crystal & system & theory & remark & shortest Ni–Si bond length [Å] & distance from Ni to its farthest bonded Si neighbor [Å] & Ni(surface)-Cl(adsorbate) bond distance [Å] \\
\hline
clean NiSi(010) (Pnma setting, b the shortest axis) & surface Ni atom (bonded to 4 Si, and to Cl of the adsorbate; 0.1 Å above the adsorbate-free surface's top heavy atom) beside reacted PCl3 (split into Cl2P (on Ni and Si) and Cl (on Si)), surface coverage 0.89 nm⁻² & r²SCAN+rVV10 & the thin slab distorts; the surface is metastable, as it has a lower form; other products may be lower & 2.23 & 2.37 & 2.50 \\